Calculated properties

ZrSi2 [Cmcm, #63] by r²SCAN => compression modulus 133 GPa